Ga2AlN3 (P31m); r²SCAN (remark: without LO-TO splitting); highest zone-center phonon 714 cm-1
Al6PAs4Sb (Pmm2), at the lattice parameters of Ga6PAs4Sb; MN12-SX; calculated smallest direct gap 1.713 eV
Cd3ZnS2Se2 (Cm); HSE; highest zone-centre vibration of the computed cell 279.9 cm⁻¹; energy of mixing from Cd2SSe and Zn2SSe in the Cm structure 14.58 meV/atom
Sr2LaTaO6 (C2/m); GGA-PBEsol; electron effective mass 0.76 m_e
Sc2FeRuIn2 (Amm2), +3.6% uniaxial strain along [100]; HSE; calculated smallest direct gap 0.821 eV; energy relative to the unstrained cell 12.59 meV/atom; uniaxial stress, positive in tension 6.280 GPa
stannite CdAg2GeSe4 (I-42m); r²SCAN; volume 26 Å³/atom
Nb3Ru6InGa2 (Immm); r2SCAN+SOC; volume 15 Å³/atom
Ga2O3 (gallia) (Pbcn), [001] axis strained uniaxially by +2%; r2SCAN+rVV10; energy relative to the unstrained cell 3.441 meV/atom; uniaxial stress, positive in tension 5.807 GPa
CaAl2S4 (I422); GGA-PBEsol; bulk modulus 44 GPa
ZnBeSe2 (P-4m2); MACE-MPA-0 (machine-learned potential); formation energy -0.7 eV/atom
BSi2P (I-42d); r2SCAN+rVV10 (remark: doubtful: it includes the strain energy of another functional's geometry); formation energy -0.2 eV/atom
In2AlPd9 (Immm), +2.4% equibiaxial strain in (001); r2SCAN+SOC; density of states within about 0.4 eV of the Fermi level 0.489 states/eV per atom
HfSnS4 (P3m1), +1.5% uniaxial strain along [1-100]; HSE06+D3; lowest optical phonon at the zone centre (negative if imaginary) 16.48 cm⁻¹
MgBa2F6 (I4/mmm); HLE17; electron effective mass 0.83 m_e
In2ZnTe2Se2 (C2); MACE-MPA-0 (machine-learned potential); volume 32 Å³/atom
Zr2NS (P63/mmc); MACE-MPA-0 (machine-learned potential); elastic constant C44 102.4 GPa; Poisson's ratio (Hill average) 0.256; longitudinal speed of sound in a polycrystal 6.785 km/s; transverse speed of sound in a polycrystal 3.887 km/s; elastic Debye temperature 518.6 K
Y3PdIn2Al3 (P-62m); r²SCAN; formation energy -0.7 eV/atom
Pt2SnS2Te4 (C2/m); rVV10; volume 26 Å³/atom
Ti4C3 (C2/m); HSE; formation energy -0.9 eV/atom
Mn2LaSi2 (I4/mmm); HISS; magnetic moment 1.7 μB/atom [experiment: saturation moment per atom 0.616 μB (ThCr2Si2 type, powder, 4.2 K, at 20 kOe, Faraday method)]
AlCu3 (R-3m); r²SCAN; resistivity from phonons at 300 K (in the basal plane) 5.045 μΩ cm; resistivity from phonons at 300 K (along c) 4.151 μΩ cm; electron-phonon coupling constant λ 0.213; electrons' mean free path at 300 K 22.57 nm
In3Ga2AsSb4 (R3m), -1.5% uniaxial strain along [0001]; HISS+SOC; calculated smallest direct gap 0.267 eV; energy relative to the unstrained cell 2.285 meV/atom; uniaxial stress, positive in tension -1.615 GPa
Au3In2Sn (R32); HSE; formation energy -0.1 eV/atom
Be2SSe (I-42d); GGA-PBEsol (remark: without LO-TO splitting); highest zone-center phonon 636 cm-1
AlBP2 (R3m), [0001] axis strained uniaxially by +2%; r²SCAN; lowest optical phonon at the zone centre (negative if imaginary) 150.5 cm⁻¹; mean lattice thermal conductivity at 300 K 60.88 W/(m K); lattice thermal conductivity across the c axis at 300 K 60.18 W/(m K); lattice thermal conductivity along the c axis at 300 K 62.27 W/(m K); mean lattice thermal conductivity at 300 K with a single isotope of each element 61.85 W/(m K)
Mo3In (Pm-3n); WC; density of states within about 0.2 eV of the Fermi level 0.539 states/eV per atom
AlSiCN (P3m1), [11-20] axis strained uniaxially by -0.8%; HSE; calculated band gap 4.4 eV
ReMo2SSe5 (Cm), -0.8% equibiaxial strain in (001); r2SCAN+D3(BJ); lattice constant a 5.625 Å; lattice constant b 9.715 Å; lattice constant c 6.717 Å; density 7.569 g/cm³; mean distance to the nearest neighbour 2.452 Å; shortest distance from S to its first shell of neighbours 2.359 Å
Pt2Co3 (R-3m); MACE-MPA-0 (machine-learned potential); shear modulus (Hill average) 106.6 GPa; Young's modulus (Hill average) 276.4 GPa; elastic constant C11 412.6 GPa; elastic constant C12 169.8 GPa; elastic constant C13 127.8 GPa; elastic constant C33 369.4 GPa
GaIn2As2Sb (P3m1), [0001] axis strained uniaxially by -1.6%; TM; volume 28 Å³/atom
Y2MnFe3Al4C2 (Fmmm); PET-OMat-S (machine-learned potential); shear modulus (Hill average) 105.3 GPa; Young's modulus (Hill average) 254.7 GPa; highest zone-centre vibration of the computed cell 701.3 cm⁻¹; energy of mixing from YMn2Al2C and YFe2Al2C in the P4/mmm structure 0.177 meV/atom; Poisson's ratio (Hill average) 0.209; longitudinal speed of sound in a polycrystal 7.346 km/s
AlAuS2 (P63/mmc); GGA-PBEsol; elastic constant C13 55.58 GPa; elastic constant C33 352.0 GPa; elastic constant C44 12.38 GPa; Poisson's ratio (Hill average) 0.338